crystal & space group & theory & remark & result \\
\hline
BeCdSi2P4 & I-4, no. 82 & r2SCAN+rVV10 & - & modulus of rigidity 55 GPa; Young's modulus E 139 GPa \\
(111) La3Ru8B6 surface & Fmmm, no. 69 & r2SCAN & on (111), with the saddle 0.85 eV below the gas & r2SCAN activation energy for H2O dissociation from the gas phase 0.00 eV \\
Ca5ZnO6 & C2/m, no. 12 & HSE06 & - & theoretical E_g (direct) 5.15 eV \\
(10-11) La3AgSiS7 surface & P63, no. 173 & r2SCAN & - & surface energy γ 0.72 J/m² \\